| Compound | Space group | System | Method | Cleavage energy [J/m2] |
|---|---|---|---|---|
| rhombohedral TaVMo2O11 | #160 | sheet, 1 monolayer | HSE06+D3 | 0.45 |
| trigonal ordered In0.5Ga0.5Te | #164 | sheet, number of layers: 3 | r²SCAN+D3(BJ) | 0.25 |
| monoclinic ordered Hf0.4Zr0.6Se1.4Te0.6 | #8 | sheet, 1 monolayer | rVV10 | 0.39 |
| tetragonal Pd5SnSe2 | #139 | sheet, number of layers: 2 | BEEF-vdW | 0.26 |
| monoclinic In3Ga3STe5 | #8 | sheet, number of layers: 2 | r²SCAN+D3(BJ) | 0.26 |
| monoclinic ordered Sn0.5Ge0.5S0.5Se0.5 | #11 | sheet, 1 monolayer | LDA | 0.38 |
| monoclinic ordered Hf0.5Ti0.5VSe4 | #12 | sheet, 1 monolayer | rVV10 | 0.44 |
| trigonal InSnSe3 | #162 | sheet, number of layers: 2 | r²SCAN+rVV10 | 0.26 |
| monoclinic ordered In0.5Ga0.5Se0.75Te0.25 | #6 | sheet, number of layers: 2 | r²SCAN+D3(BJ) | 0.27 |
| trigonal FeNiTe | #164 | sheet, 1 monolayer | LDA | 0.29 |
| HfPtS4 | C2/m | sheet, 1 layer | r²SCAN+D3(BJ) | 0.33 |
| monoclinic Sn4PtS5Se5 | #8 | sheet, 1 monolayer | PET-OMAD-S+D3(BJ) (machine-learned potential) | 0.56 |